DFT results

## Ba2IrNiO6 (Fm-3m)
TPSS results
theoretical band gap: 0.32 eV

## Pb3Zn2Te5 (C2/m)
DFT-PBEsol results
theoretical band gap: 0.00 eV

## palladium diphosphide (C2/c)
evGW0@r2SCAN results
theoretical band gap: 0.56 eV
measured: band gap 0.65 eV

## CsCaBr2Cl (Cmmm)
DD-r2SCANH results
theoretical band gap: 7.68 eV

## Zr4ZnInN2 (P-6m2)
DFT-HSE06 results
theoretical band gap: 0.00 eV

## Cs2GeClBr5 (I4mm)
DFT-PBEsol results
theoretical band gap: 0.86 eV

## Y2CrN (R-3m), (0001) in-plane biaxial strain of +3%
DFT-HSE06 results
theoretical band gap: 0.00 eV

## Cs2Ga2BrCl5 (P1), +2% biaxial strain in (001), no Poisson relaxation
DFT-HSE06 results
theoretical band gap: 4.77 eV